HfZr3Ta2N6 (No. 5) was studied in DFT (PBEsol) (remark: doubtful: the cell and its end members may not have kept one structure), where its formation energy referenced to the Immm phases of Hf2TaN3 and Zr2TaN3 equals -1.693 meV per atom.